With r2SCAN, we obtain for Ce(IO3)2F2 (Pna21) an energy above hull of 0.0 meV/atom, a cohesive energy of 3.89 eV/atom, a density of 5.24 g/cm³ and a formation energy with spin-orbit coupling of -1.581 eV/atom.

Calculations on NbPt2Cu (Pmmn) with r2SCAN (remark: metallic, and in good metals electrons carry most of the heat) yield a bulk over shear modulus of 2.78, a longitudinal sound speed of 4.84 km/s, a transverse sound speed of 2.39 km/s, a mean sound speed of 2.68 km/s, a Debye temperature of 324 K and a minimum lattice thermal conductivity of 0.88 W/(m K).